Calculated properties

r²SCAN run on Mo (Im-3m, no. 229), complex formed by two interstitial oxygen atoms, 108-site supercell, 2.30 Å apart, sharing 2 host neighbours, each O beside 4 Mo finished: change in the relaxation volume on pairing = 0.7 Å³, largest displacement of a host atom = 0.31 Å, Bader charge of O = -1.22 e, shortest O-Mo distance = 1.95 Å
r²SCAN run on Cu (Fm-3m, no. 225), pair of substitutional Mn and Si atoms on the Cu sublattice, 108-site supercell, 4.40 Å apart, on lattice sites 4.37 Å apart, sharing 2 host neighbours finished: change in the relaxation volume on pairing = -0.3 Å³, largest displacement of a host atom = 0.04 Å, Bader charge of Mn = 0.72 e, shortest Mn-Cu distance = 2.55 Å, displacement of Mn off the lattice site = 0.01 Å, Bader charge of Si = 0.11 e
r²SCAN run on Rh (Fm-3m, no. 225), Cu_Rh-O_i pair, 108-site supercell, 4.20 Å apart, sharing 1 host neighbour, O beside 4 Rh finished: change in the relaxation volume on pairing = -0.3 Å³, largest displacement of a host atom = 0.32 Å, Bader charge of Cu = 0.23 e, shortest Cu-Rh distance = 2.51 Å, displacement of Cu off the lattice site = 0.09 Å, Bader charge of O = -0.85 e
r²SCAN run on Ru (P63/mmc, no. 194), Mo_Ru-O_i pair, 96-site supercell, 1.89 Å apart, sharing no host neighbours, O beside 3 Ru finished: change in the relaxation volume on pairing = 0.0 Å³, largest displacement of a host atom = 0.23 Å, Bader charge of Mo = 1.05 e, shortest Mo-Ru distance = 2.45 Å, displacement of Mo off the lattice site = 0.38 Å, Bader charge of O = -1.02 e
r²SCAN run on Al1 Ru1 (Pm-3m, no. 221), Si_Al-O_i pair, CsCl type structure, 108-site supercell, 3.36 Å apart, sharing no host neighbours, O beside 2 Al finished: change in the relaxation volume on pairing = 0.1 Å³, largest displacement of a host atom = 0.32 Å, Bader charge of Si = 0.58 e, shortest Si-Ru distance = 2.50 Å, displacement of Si off the lattice site = 0.07 Å, Bader charge of O = -1.42 e
r²SCAN run on Ir (Fm-3m), O-S pair (O off-centre on a vacant Ir site and S off-centre on a vacant Ir site), 108-site supercell, 2.92 Å apart, on lattice sites 2.72 Å apart, sharing no host neighbours, O beside 3 Ir, S beside 4 Ir finished: change in the relaxation volume on pairing = 0.1 Å³, largest displacement of a host atom = 0.13 Å, Bader charge of O = -0.80 e, shortest O-Ir distance = 1.99 Å, displacement of O off the lattice site = 1.07 Å, Bader charge of S = -0.18 e